DFT results

At the r2SCAN on r2SCAN+rVV10 geometries level, a Pca2_1 HfO2 (001) slab in vacuum (6 cation layers) (polar axis c, 1×2 cell, 2 OH⁻ on the positive face and 2 H⁺ on the negative face, doped with 1 Y for Hf plus 1 interstitial H per 52 Å² cell, dopants in the outermost cation layer at the positive face) (remark: the same calculation in r2SCAN+rVV10 missed its lab check; includes a rearrangement of a face with the dopants in the middle) shows an energy of segregation from the film centre (negative if exothermic) of -1.113 eV per Y.